First-principles data

EAM (force field) predicts that rhombohedral Fe₃Cu₄ [R3, No. 146] has a shear modulus (Hill average) of 37.83 GPa, a Young's modulus (Hill average) of 103.6 GPa, an elastic constant C11 of 214.4 GPa, an elastic constant C12 of 103.8 GPa, an elastic constant C13 of 80.82 GPa and an elastic constant C33 of 231.3 GPa.
PET-OMat-S (machine-learned potential) gives Mn3Pt5 [P2/m] a shear modulus (Hill average) of 63.83 GPa, a Young's modulus (Hill average) of 170.4 GPa, a Poisson's ratio (Hill average) of 0.335, a longitudinal speed of sound in a polycrystal of 4.054 km/s, a transverse speed of sound in a polycrystal of 2.019 km/s and an elastic Debye temperature of 272.8 K.
PET-OMat-S (machine-learned potential) gives monoclinic Ba₂SrPbTe₄ [P2/m, No. 10] a shear modulus (Hill average) of 17.33 GPa, a Young's modulus (Hill average) of 43.83 GPa, a Poisson's ratio (Hill average) of 0.264, a longitudinal speed of sound in a polycrystal of 3.131 km/s, a transverse speed of sound in a polycrystal of 1.772 km/s and an elastic Debye temperature of 170.7 K.
MACE-MPA-0 (machine-learned potential) predicts that orthorhombic Cs₆O₂ClBr [Cmmm, No. 65] has a shear modulus (Hill average) of 8.02 GPa, a Young's modulus (Hill average) of 20.78 GPa, a Poisson's ratio (Hill average) of 0.296, a longitudinal speed of sound in a polycrystal of 2.601 km/s, a transverse speed of sound in a polycrystal of 1.400 km/s and an elastic Debye temperature of 138.0 K.